Simulation summary

Q: What does BEEF-vdW give for Pb on the Al site (PbAl) in cubic LaYAl2 (space group Fm-3m) (sublattice concentration 1/16) (remark: doubtful)?
A: The ΔE_sub is 0.13 eV.

Q: What does PET-OMAD-S (machine-learned potential) give for Al on the Tl site (AlTl) (site 1 of 2) in rhombohedral TlInBr3 (space group R3) (sublattice concentration 1/6)?
A: The ΔE_sub is 1.49 eV.

Task: estimate the AM05 result for Mg on the Na site (MgNa) in orthorhombic NaC (space group Immm) (sublattice concentration 1/16) (remark: doubtful: it includes the strain energy of another functional's geometry).
Answer: ΔE_sub 1.05 eV

Task: estimate the r2SCAN+rVV10 result for Al on the In site (AlIn) (11-fold site) in tetragonal ScAuIn5 (space group P4/mmm) (sublattice concentration 1/20).
Answer: ΔE_sub 0.12 eV

Q: What does SevenNet-0 (machine-learned potential) give for Hf on the vanadium site (Hf_V) in Cu3Au-type VIr3 (sublattice concentration 1/8)?
A: The ΔE_sub is -1.21 eV.

Q: What does vdW-DF2 give for Ru on the Ir site (RuIr) in tetragonal TiTaIr2Co4 (space group P4mm) (sublattice concentration 1/8) (remark: doubtful: it includes the strain energy of another functional's geometry)?
A: The ΔE_sub is 0.62 eV.

Task: estimate the SevenNet-l3i5 (machine-learned potential) result for Mg on the Zn site (MgZn) (6-fold site) in cubic Ti3Zn3N (space group Fd-3m) (sublattice concentration 1/12).
Answer: ΔE_sub 0.76 eV

Task: estimate the r2SCAN-L result for Pd on the Ti site (PdTi) in A15 Ti3Ir (sublattice concentration 1/24) (remark: doubtful: it includes the strain energy of another functional's geometry).
Answer: ΔE_sub -0.59 eV

Task: estimate the r2SCAN+rVV10 result for Pd on the Ti site (PdTi) in L12 TiAl3 (sublattice concentration 1/8).
Answer: ΔE_sub 0.50 eV

Q: What does DFT (PBEsol) give for B substituting for Ge (site 4 of 6) in SnGe11 (space group C2) (1 in 22)?
A: The ΔE_sub is 1.28 eV.

Q: What does DFT (r2SCAN) give for Bi substituting for Sn in SnSi5C6 (space group P-4m2) (1 in 4)?
A: The ΔE_sub is 3.40 eV.

Task: estimate the DFT (PBEsol) result for Sb on the Ca site (SbCa) in orthorhombic CaCu2O3 (space group Pmmn) (sublattice concentration 1/8).
Answer: ΔE_sub 4.38 eV

Q: What does DFT (r2SCAN) give for Ga on the Al site (GaAl) in tetragonal Mg4Pt5Al (space group P4/mmm) (sublattice concentration 1/4)?
A: The ΔE_sub is 1.04 eV.

Task: estimate the hybrid DFT (HSE06) result for Cd substituting for In (next to 3 P and 1 Sb) in In3Al3P5Sb (space group Pm) (1 in 6) (remark: doubtful: it includes the strain energy of another functional's geometry).
Answer: ΔE_sub 0.70 eV

Q: What does OFR2 give for Cd on the In site (CdIn) in cubic UNi4In (space group F-43m) (sublattice concentration 1/4) (remark: doubtful: it includes the strain energy of another functional's geometry)?
A: The ΔE_sub is 0.22 eV.

Q: What does DFT (PBEsol) give for Ga on the Cd site (GaCd) (site 1 of 3) in trigonal Cd3Zn3Se2Te4 (space group P3m1) (sublattice concentration 1/12)?
A: The ΔE_sub is 0.63 eV.

Task: estimate the r2SCAN+D3(BJ) result for Sb substituting for Te (next to 3 W) in WMoSe2Te2 (space group Pmm2) (1 in 8).
Answer: ΔE_sub 1.37 eV

Q: What does hybrid DFT (HSE06) give for Sn on the Al site (SnAl) (next to 4 As) in orthorhombic Al3As2Sb (space group Pmn21) (sublattice concentration 1/12) (remark: doubtful)?
A: The ΔE_sub is 1.92 eV.

Task: estimate the DFT (r2SCAN) result for vanadium on the Ag site in orthorhombic Ag2O3 (space group Fdd2) (sublattice concentration 1/12).
Answer: ΔE_sub -7.44 eV

Q: What does DFT (PBEsol) give for Ca on the Y site (CaY) in cubic Mg2YAu (space group F-43m) (sublattice concentration 1/8)?
A: The ΔE_sub is 0.56 eV.

Task: estimate the SOGGA result for Zr on the vanadium site (Zr_V) (next to 3 F and 3 O) in orthorhombic V4O3F5 (space group Imm2) (sublattice concentration 1/12) (remark: doubtful: it includes the strain energy of another functional's geometry).
Answer: ΔE_sub -1.80 eV

Q: What does optB88-vdW give for Zr on the Sc site (ZrSc) in tetragonal LaSc2Ga2 (space group I4/mmm) (sublattice concentration 1/10) (remark: doubtful: it includes the strain energy of another functional's geometry)?
A: The ΔE_sub is 0.29 eV.

Task: estimate the AM05 result for Cd on the Sn site (CdSn) (site 2 of 2) in orthorhombic FeSn2 (space group Fmmm) (sublattice concentration 1/24) (remark: doubtful: it includes the strain energy of another functional's geometry).
Answer: ΔE_sub 0.54 eV

Task: estimate the DFT (LDA) result for Si on the Al site (SiAl) (next to 6 Cu) in monoclinic TiCu7Al5 (space group C2) (sublattice concentration 1/10) (remark: doubtful: it includes the strain energy of another functional's geometry).
Answer: ΔE_sub 0.00 eV

Task: estimate the DFT (r2SCAN) result for Ag on the Pd site (AgPd) (11-fold site) in orthorhombic Pd7SnGe2 (space group Fmmm) (sublattice concentration 1/21).
Answer: ΔE_sub 1.04 eV

Task: estimate the MACE-MPA-0 (machine-learned potential) result for Zn on the Pd site (ZnPd) in tetragonal Pd2AgSn (space group P4/mmm) (sublattice concentration 1/16).
Answer: ΔE_sub 0.58 eV

Task: estimate the DFT (r2SCAN) result for Si substituting for Al (next to 10 Al, 1 Mo and 1 Ta) in TaMoCo3Al7 (space group P1) (1 in 21).
Answer: ΔE_sub 0.18 eV

Q: What does TM give for Ge on the In site (GeIn) in tetragonal InBi (space group P4/nmm) (sublattice concentration 1/16) (remark: doubtful: it includes the strain energy of another functional's geometry)?
A: The ΔE_sub is 0.43 eV.

Q: What does hybrid DFT (HSE06) give for Ca substituting for Mg (site 3 of 3) in Mg5In (space group C2/m) (1 in 45)?
A: The ΔE_sub is -0.03 eV.

Task: estimate the r2SCAN+D3(BJ) result for Sr on the In site (SrIn) in β-InSe (sublattice concentration 1/16).
Answer: ΔE_sub -0.54 eV

Q: What does optPBE-vdW give for I substituting for Te (site 1 of 3) in Zn7S4Te3 (space group R3m) (1 in 9) (remark: doubtful: it includes the strain energy of another functional's geometry)?
A: The ΔE_sub is 0.56 eV.

Q: What does DFT (PBEsol) give for Al on the Co site (AlCo) (next to 4 Mn and 8 Ni) in tetragonal MnFeCo2Ni4 (space group P4/mmm) (sublattice concentration 1/8)?
A: The ΔE_sub is -1.37 eV.